Formula; Space group; Case; Theory; Result
triclinic C3S8; P-1, #2; pressure: 1.5 GPa; HSE06+D3(BJ); calculated bandgap 1.98 eV
Hf4IrRh3As4; P-43m; -; rSCAN; hole effective mass (harmonic mean over directions) 0.225 m₀